Within r²SCAN+D3(BJ)-ATM, Si substituting for As in CuZnAs (Cmc21) (1 in 8) is found to have an average DOS within approximately ±0.4 eV of the Fermi level of 0.105 states/eV per atom.
Within r²SCAN, C2GaHf4Se (P-6m2) is found to have an average DOS within approximately ±0.4 eV of the Fermi level of 0.232 states/eV per atom.
Within r²SCAN, the (11-20) surface of CsNaHgF6 (cesium sodium mercury fluoride) (P312) (5.9 Å thick) is found to have an electron affinity χ of 7.79 eV.
Tl2TcCl6 (thallium technetium chloride) (Fm-3m) was studied in PBEsol, where its average DOS within approximately ±0.4 eV of the Fermi level equals 0.796 states/eV per atom.